monoclinic Sc₂InN₃ (scandium indium nitride) [No. 15] / hybrid DFT (HSE06) / theoretical widest DOS gap near the Fermi level EF 2.508 eV / theoretical energy gap between occupied and unoccupied states 2.508 eV
orthorhombic Hf₂Zr₂NbN₅ (hafnium zirconium niobium nitride) [No. 44], (010) slab, slab thickness = 4.5 Å / DFT (PBEsol) / average nearest-neighbor distance ⟨dNN⟩ 2.178 Å / film thickness (nucleus to nucleus) 2.740 Å / shortest interatomic contact 2.116 Å
Ru6CoAg [P4/mmm], Cd substituting for Ag, 1 in 4 / DFT (r2SCAN) / lattice parameter a 3.779 Å / c-axis lattice parameter 7.597 Å / avg. dopant–NN distance (12 neighbors) 2.751 Å / change in cell volume per atom 0.511 %
Sr2Au2Al [C2/m], neutral Sr vacancy (8-fold site), 30-atom cell, from the pure elements / mBEEF (remark: doubtful: it includes the strain energy of another functional's geometry) / formation energy 1.56 eV
Rb₂AuCuTe₂ (rubidium gold copper telluride), (100)-oriented film, ~8 Å thick, indexed on the ordered crystal's axes, outermost Rb replaced by K / DFT (LDA) / theoretical VBM–CBM gap 1.25 eV
RuNi4 [I4/m], neutral Ni vacancy, 30-atom cell / DFT (PBEsol) / density of states within about 0.4 eV of the Fermi energy 1.601 states/eV per atom
cubic BaPdP (barium palladium phosphide) [No. 198], neutral Pd-on-P antisite defect, relative to the pure elements, supercell of 24 atoms / DFT (r2SCAN) / formation energy 1.97 eV
trigonal InAl₃As₄ (indium aluminum arsenide) [No. 156], (11-20) slab, slab thickness = 8.2 Å / DFT (PBEsol) / surface energy per unit area 0.63 J/m2